## Pca2_1 Hf0.5Zr0.5O2(001) ferroelectric capacitor with Ni(001) electrodes under short-circuit boundary conditions, 10 cation planes thick, ordered alloy, fcc Ni strained to fit the film, abrupt single-domain model, polarization counted from cubic fluorite, at the interface that the polarization points away from
r²SCAN+rVV10 results
remark: not checked against measurements
density of atomic contacts across the interface between film-side Zr and electrode-side Ni: 13.3 per nm²
minimum distance between Zr in the film and Ni in the electrode: 2.87 Å
⟨d⟩ of Zr(film)–Ni(electrode) contacts: 3.28 Å